1. reaction TiCpCl3* + Si* → TiCpCl2* + SiCl* on Si-terminated C54-TiSi2(111): harmonic transition-state theory on rev-vdW-DF2 (remark: this method missed its lab check on barriers; the surface itself rearranges; the barrier may be too low, as DFT didn't follow the whole path; DFT didn't follow the whole path; the saddle is mainly another motion than the bond's breaking) log10 of the forward rate constant in s⁻¹ (200 °C, per site at unit coverages) 6.4, log10 of the forward rate constant in s⁻¹ (300 °C, per site at unit coverages) 7.3, log10 of the forward rate constant in s⁻¹ (400 °C, per site at unit coverages) 7.9, log10 of the backward rate constant in s⁻¹ (300 °C, per site at unit coverages) 4.6
2. reaction acac* → CH3C(CH)O* + CH3CO* on Ni/Si-terminated NiSi(111), acac: acetylacetonate: harmonic transition-state theory on r2SCAN+rVV10//rev-vdW-DF2 (remark: the same calculation in rev-vdW-DF2 missed its lab check on barriers; the barrier may be too low, as DFT didn't follow the whole path) log10 of the forward rate constant in s⁻¹ (200 °C) 5.2, log10 of the forward rate constant in s⁻¹ (300 °C) 6.6, log10 of the forward rate constant in s⁻¹ (400 °C) 7.6, log10 of the backward rate constant in s⁻¹ (300 °C, per site at unit coverages) 0.2
3. the reaction Ru(C2H5)Cp(CO)* → RuCp(CO)* + C2H5* on Ru(0001): harmonic transition-state theory on RPBE//rev-vdW-DF2 log10 of the forward rate constant in s⁻¹ (200 °C) 9.6, log10 of the forward rate constant in s⁻¹ (300 °C) 10.2, log10 of the forward rate constant in s⁻¹ (400 °C) 10.7, log10 of the backward rate constant in s⁻¹ (300 °C, per site at unit coverages) 2.0
4. the reaction AlI* → Al* + I* on Al/Ir-terminated IrAl(110): harmonic transition-state theory on r2SCAN+rVV10//rev-vdW-DF2 (remark: the same calculation in rev-vdW-DF2 missed its lab check on barriers) log10 of the forward rate constant in s⁻¹ (200 °C) 5.4, log10 of the forward rate constant in s⁻¹ (300 °C) 6.6, log10 of the forward rate constant in s⁻¹ (400 °C) 7.4, log10 of the backward rate constant in s⁻¹ (300 °C, per site at unit coverages) 8.7, log10 of the reaction probability per collision from the gas (300 °C) 0.0
5. Al(CH3)3F_ads + MoF5_ads → Al(CH3)2F_ads + Mo(CH3)F5_ads over Mo(110): harmonic transition-state theory on rev-vdW-DF2 (remark: this method missed its lab check on barriers; the barrier may be far too high, as the path may not begin at the reactant's lowest pose; only an estimate, as no saddle converged; a reactant or product has no intact minimum) log10 of the forward rate constant in s⁻¹ (200 °C, per site at unit coverages) -5.1, log10 of the forward rate constant in s⁻¹ (300 °C, per site at unit coverages) -2.1, log10 of the forward rate constant in s⁻¹ (400 °C, per site at unit coverages) -0.1
6. CHCCHCHC(a) → CCHCHC(a) + CH(a) on the tungsten (110) surface: harmonic transition-state theory on r2SCAN+rVV10//rev-vdW-DF2 (remark: the same calculation in rev-vdW-DF2 missed its lab check on barriers) log10 of the forward rate constant in s⁻¹ (200 °C) 4.1, log10 of the forward rate constant in s⁻¹ (300 °C) 5.8, log10 of the forward rate constant in s⁻¹ (400 °C) 6.9, log10 of the backward rate constant in s⁻¹ (300 °C, per site at unit coverages) 0.0
7. the reaction Mo(cyclo[CCHCHCHCH])* → Mo* + cyclo[CCHCHCHCH]* on Si-terminated Mo3Si(110): harmonic transition-state theory on rev-vdW-DF2 (remark: this method missed its lab check on barriers; a much lower path may exist) log10 of the forward rate constant in s⁻¹ (200 °C) -12.3, log10 of the forward rate constant in s⁻¹ (300 °C) -7.7, log10 of the forward rate constant in s⁻¹ (400 °C) -4.5, log10 of the backward rate constant in s⁻¹ (300 °C, per site at unit coverages) 5.3
8. *AlH2I → *AlHI + *H on the Al/Sc-terminated Al3Sc(111) facet: harmonic transition-state theory on rev-vdW-DF2 (remark: this method missed its lab check on barriers) log10 of the forward rate constant in s⁻¹ (200 °C) 11.9, log10 of the forward rate constant in s⁻¹ (300 °C) 11.9, log10 of the forward rate constant in s⁻¹ (400 °C) 11.9, log10 of the backward rate constant in s⁻¹ (300 °C, per site at unit coverages) 8.9, log10 of the reaction probability per collision from the gas (300 °C) 0.0
9. Al(CH3)Cl(a) → AlCl(a) + CH3(a) on the rhodium (111) surface: harmonic transition-state theory on r2SCAN+rVV10//rev-vdW-DF2 (remark: the same calculation in rev-vdW-DF2 missed its lab check on barriers; the slab's lower magnetic state isn't used) log10 of the forward rate constant in s⁻¹ (200 °C) 10.7, log10 of the forward rate constant in s⁻¹ (300 °C) 11.0, log10 of the forward rate constant in s⁻¹ (400 °C) 11.2, log10 of the backward rate constant in s⁻¹ (300 °C, per site at unit coverages) 9.5
10. splitting of chemisorbed CH3CH into adsorbed CH3C and a hydrogen adatom on Al-terminated RuAl(100): harmonic transition-state theory on rev-vdW-DF2 (remark: this method missed its lab check on barriers) log10 of the forward rate constant in s⁻¹ (200 °C) -1.2, log10 of the forward rate constant in s⁻¹ (300 °C) 1.2, log10 of the forward rate constant in s⁻¹ (400 °C) 3.0, log10 of the backward rate constant in s⁻¹ (300 °C, per site at unit coverages) 6.8
11. reaction MoO2Cl2* + H* → MoO2Cl* + HCl* on Si-terminated tetragonal MoSi2(112) precovered with 7.3 H per nm², lateral cell area: 1.24 nm²: harmonic transition-state theory on optB88-vdW//rev-vdW-DF2 (remark: the same calculation in rev-vdW-DF2 missed its lab check on clean surfaces' barriers; the surface itself rearranges; the layer rearranges into a higher form than its reference, and a lower one may exist; an adsorbed state may be short-lived; it may split as it lands; the barrier may be far too high, as the path may not begin at the reactant's lowest pose; may be too fast, as any rise to the separated fragments isn't counted) log10 of the forward rate constant in s⁻¹ (200 °C, per site at unit coverages) -13.1, log10 of the forward rate constant in s⁻¹ (300 °C, per site at unit coverages) -8.4, log10 of the forward rate constant in s⁻¹ (400 °C, per site at unit coverages) -5.2
12. *Ti(NH3)I4 → *Ti(NH2)I4 + *H on the N/Ti-terminated TiN(100) facet: harmonic transition-state theory on optB88-vdW//rev-vdW-DF2 (remark: the same calculation in rev-vdW-DF2 missed its lab check on barriers) log10 of the forward rate constant in s⁻¹ (200 °C) -3.8, log10 of the forward rate constant in s⁻¹ (300 °C) -1.1, log10 of the forward rate constant in s⁻¹ (400 °C) 0.9, log10 of the backward rate constant in s⁻¹ (300 °C, per site at unit coverages) 4.2